Computed values

| formula | space group | case | experiment | functional | remark | result |
|---|---|---|---|---|---|---|
| Rb<sub>2</sub>MnI<sub>6</sub> (rubidium manganese iodide) | Fm-3m, No. 225 | - | - | DFT-r2SCAN | - | cell length a 11.34 angstrom; crystal density 4.492 g cm⁻³; average nearest-neighbor distance 3.007 angstrom; shortest nearest-neighbor distance 2.719 angstrom |
| kesterite Cu<sub>2</sub>ZnSnSe<sub>4</sub> | - | substitutional Cd on the Cu site (site 1 of 2), sublattice concentration 1/8 | undoped Cu2ZnSnSe4 (I-4): band gap 1.05 eV (single crystal, electrolyte electroreflectance) | r2SCAN+rVV10 | - | calculated maximum bandgap in the neighbourhood of the Fermi energy 0.414 eV; calculated E<sub>gap</sub> (HOMO-LUMO) 0.000 eV |
| intermetallic RuRhZnSn | F-43m, No. 216 | substitutional Ga on the Zn site, sublattice concentration 1/8 | - | DFT-r2SCAN | - | N(E) within ~0.4 eV of E<sub>F</sub> 0.287 states/eV per atom |
| MgScNi4 | F-43m | neutral Mg-on-Ni antisite, 24-atom cell | - | DFT-r2SCAN | - | average outward breathing displacement of the defect's nearest neighbours 0.042 angstrom; maximum host-atom displacement 0.096 angstrom |
| intermetallic Fe<sub>4</sub>PtNi | Pmmm, No. 47 | - | - | DFT-r2SCAN | doubtful: it relaxed to a cell whose proportions differ from the given one's by over 8% | wavenumber of the lowest-lying optical phonon at the Brillouin zone centre (negative if imaginary) 102.3 1/cm |
| Na2SrSnCl6 | R3 | Zn substituting for Na (site 1 of 2), 1 in 8 | - | DFT-PBEsol | - | substitution energy 3.68 eV |
| TaMo15 | Pm-3m | W substituting for Mo (site 2 of 4), 1 in 30 | - | SevenNet-0 (machine-learned potential) | - | substitution energy -0.03 eV |
| intermetallic ZrTi<sub>2</sub>Fe<sub>3</sub> | P4/mmm, No. 123 | substitutional Co on the Fe site (next to 6 Fe, 4 Ti and 4 Zr), sublattice concentration 1/12 | - | DFT-HSE06 | - | N(E) within ~0.4 eV of E<sub>F</sub> 0.597 states/eV per atom; degree of spin polarisation around E<sub>F</sub> -18.17 %; maximum local spin moment 2.964 μ_B |
| InGaS2 | P21/m | (010) surface, 5.5 Å film | - | DFT-r2SCAN | - | IP 5.27 eV |
| ordered BaGa<sub>0.5</sub>Al<sub>0.5</sub> | R3m, No. 160 | neutral missing Ga atom, 28 atoms/cell | - | DFT-HSE06 | - | N(E) within ~0.4 eV of E<sub>F</sub> 0.726 states/eV per atom |
| intermetallic Sr<sub>2</sub>Ni<sub>3</sub> | Immm, No. 71 | (100) slab, 4.2 Å slab | - | DFT-r2SCAN | - | average nearest-neighbor distance 2.546 angstrom; distance between the top and bottom atomic planes of the slab 2.784 angstrom; shortest nearest-neighbor distance 2.211 angstrom |
| intermetallic Sr<sub>4</sub>In<sub>2</sub>Ga | R-3m, No. 166 | - | - | DFT-PBEsol | - | wavenumber of the lowest-lying optical phonon at the Brillouin zone centre (negative if imaginary) 53.81 1/cm |
| fluorite-type VH<sub>2</sub> | - | neutral missing H atom, 24 atoms/cell | - | PBEsol+DMFT | - | largest persistent d-electron local moment in the paramagnet 0.345 μ_B; maximum equal-time d-shell moment 1.938 μ_B |
| ordered Al<sub>1.5</sub>In<sub>0.5</sub>O<sub>3</sub> | Cm, No. 8 | - | - | mBJ | - | m<sub>e</sub>* 0.43 m_e |
| intermetallic RuPdGa<sub>2</sub> | Fm-3m, No. 225 | (110) slab, 4.3 Å slab | - | DFT (LDA) | - | N(E) within ~0.2 eV of E<sub>F</sub> 0.577 states/eV per atom |
| Ge<sub>2</sub>Si<sub>5</sub>C<sub>5</sub> | P3m1, No. 156 | substitutional Ga on the Si site (site 3 of 5), sublattice concentration 1/20 | - | DFT (LDA) | - | N(E) within ~0.4 eV of E<sub>F</sub> 0.112 states/eV per atom |